Computed values

zirconium nitride (space group Fm3̄m, #225), fully relaxed (111)[112̄] shear deformation by r2SCAN (remark: past the first instability in r2SCAN) => lowest phonon frequency (over a small supercell's wavevectors without the translations, negative if imaginary, at 28% shear strain) -1.31 THz, lowest phonon frequency (over a small supercell's wavevectors without the translations, negative if imaginary, at 31.5% shear strain) -3.31 THz, lowest phonon frequency (over a small supercell's wavevectors without the translations, negative if imaginary, at 35% shear strain) -6.05 THz
Cu (space group Fm-3m), in hydrostatic tension by r2SCAN => lowest phonon frequency (over a small supercell's wavevectors without the translations, negative if imaginary, at 12% mean linear strain) 1.34 THz